Calculated properties

Q: What does r2SCAN+rVV10 on rescaled rev-vdW-DF2 geometries give for Cl absorbed interstitially just beneath the CoSi2(110) surface with Co/Si termination (Cl coverage of 1.2 atoms/nm², most favorable site at most 2.15 Å beneath the surface) (remark: the same calculation in rev-vdW-DF2 missed its lab check on pure metals; metastable, as a structure with a displaced host atom lies over 1 eV lower)?
A: The formation energy of absorbed chlorine from HCl(g) with ½ H2(g) as byproduct (negative means exothermic) is 5.93 eV and the E − E(Cl on surface) is 7.09 eV.

Q: What does rev-vdW-DF2 give for subsurface interstitial H under the Si/Ti-terminated Ti5Si3(0001) surface (2.1 H atoms/nm², most stable site up to 2.15 Å deep) (remark: this method missed its lab check on pure metals)?
A: The absorption energy of H relative to ½ H2(g) (negative = exothermic) is -0.58 eV and the E − E(H on surface) is 0.77 eV.